{"formula": "bare Si(100) p(2×2) surface with tilted dimers", "case": "C atom (bonded to 3 H and C) of intact adsorbed BuSH, coverage 0.85 per nm²", "xc": "PBEsol ΔSCF on r²SCAN+rVV10 geometries", "remark": "not checked against measurements", "core-level C 1s binding-energy shift (relative to C bonded to 3 H and C in gaseous BuSH) [eV]": -0.98}
{"formula": "Hf at the Σ3 (111)[1-10] symmetric tilt grain boundary in fcc Cu", "case": "one solute atom per 0.66 nm²", "xc": "r2SCAN meta-GGA", "remark": "only its sign was checked against measurements", "Rice-Wang change in the work of separation per solute atom (negative if embrittling) (solute at its most stable site on either fracture surface) [eV]": -0.16, "change in the work of separation per area (solute at its most stable site on either fracture surface) [J/m²]": -0.04}
{"formula": "Si–Si bond rupture in aqueous medium with HF2⁻ as the etching species (silicon represented by the cluster Si(OH)3–SiH2OH)", "case": "3 further explicit waters, etchant at 1 mol/L, associative path", "xc": "LC-ωPBE-D3(BJ)/SMD//B3LYP-D4", "remark": "this method missed its lab check; the change with temperature is unreliable", "log10 of the Eyring rate per bond in s⁻¹ (80 °C, 1 mol/L of etchant)": -1.6}
{"formula": "CH3CH2C(O)CCCHCHCH* + O* -> CH3CH2C(O)CCCHCHC* + OH* on Mo (321)", "xc": "RPBE//rev-vdW-DF2", "remark": "not checked against measurements", "reaction energy (each species adsorbed separately) [eV]": 0.08}